compound, space group, case, method, remark, result
Mg2Pd, #140, -, DFT (PBEsol), -, bulk modulus 65 GPa
Ba2CoPtO6, #225, "cadmium incorporated on the cobalt sublattice, site fraction 1/4", DFT (PBEsol), not the ground state, substitution energy 0.91 eV
InSb5Te9, #8, "ultrathin sheet, 1 monolayer", HSE06+D3, doubtful, ionization energy 5.23 eV
Zr2Ti2CrN5, I4mm, "(110) surface, 8.7 Å film", HSE06 hybrid DFT, not the ground state, calculated band gap 0.00 eV
Ti2GeN (11-20), #166, thickness t = 7.5 Å, r2SCAN+SOC, -, density of states within about 0.2 eV of the Fermi level 0.636 states/eV per atom
Cr2Rh3, #139, "neutral chromium-on-rhodium antisite defect (next to 4 Cr and 8 Rh), supercell of 25 atoms", r2SCAN meta-GGA, -, spin polarisation near the Fermi level 22.65 %; net spin moment of the cell 24.4 μB; largest spin moment on one atom 2.560 μB
Sr2CuGe2O7, P-421m, "(100) surface, 12.4 Å film", HSE06 hybrid DFT, -, surface energy 1.08 J/m2
HBiSe2O6, #9, "ultrathin sheet, 1 monolayer", HSEsol+SOC, -, ionization energy 7.02 eV
CaAl2Te4, #97, -, HSE06 hybrid DFT, -, formation energy -0.91 eV/atom
GeSi7C7Sn, #160, -, PET-OMAD-S (machine-learned potential), -, elastic constant C44 67.76 GPa; Poisson's ratio (Hill average) 0.272; Vickers hardness (empirical estimate) 13.72 GPa
Hf3VS8, #10, "neutral sulfur vacancy defect (site 3 of 4), 24-atom simulation cell, with respect to the elemental phases", SevenNet-l3i5 (machine-learned potential), doubtful: it includes the strain energy of another functional's geometry, formation energy 3.17 eV
SnPtO4, -, ultrathin sheet, DFT-LDA, -, ionization energy 7.73 eV